With Meep, on r2SCAN with the gap of HSE06, we obtain for Nd6IrO12 (R-3) a wire-grid extinction ratio at 365 nm of 10.3 dB and a wire-grid transmittance at 365 nm of 71 %.
With Meep, on r2SCAN with the gap of HSE06, we obtain for pyrochlore Y2Pt2O7 a wire-grid extinction ratio at 365 nm of 0.6 dB and a wire-grid transmittance at 365 nm of 96 %.
Calculations on FeTa3S6 (P6322) (gap: HSE06, wavelength: 365, period: 100, width: 30, height: 150) with Meep, on r2SCAN yield a wire-grid extinction ratio at 365 nm of 25.3 dB and a wire-grid transmittance at 365 nm of 67 %.
Calculations on HfNi5 (F-43m) with Meep, on r2SCAN+rVV10 yield a wire-grid extinction ratio at 365 nm of 28.2 dB and a wire-grid transmittance at 365 nm of 66 %.
With Meep, on r2SCAN, we obtain for Ba1 Nb7 O9 (P4/mmm) a wire-grid extinction ratio at 365 nm of 19.3 dB and a wire-grid transmittance at 365 nm of 64 %.
Calculations on As1 Hf1 (Cmcm) with Meep, on r2SCAN yield a wire-grid extinction ratio at 365 nm of 32.9 dB and a wire-grid transmittance at 365 nm of 64 %.
With Meep, on r2SCAN with the gap of HSE06, we obtain for Mg3 Ni2 O6 (C2/m) a wire-grid extinction ratio at 365 nm of 6.8 dB and a wire-grid transmittance at 365 nm of 83 %.
Calculations on TiNb2C3 (C2/m) (gap: HSE06, wavelength: 365, period: 100, width: 30, height: 150) with Meep, on PBEsol yield a wire-grid extinction ratio at 365 nm of 49.4 dB and a wire-grid transmittance at 365 nm of 60 %.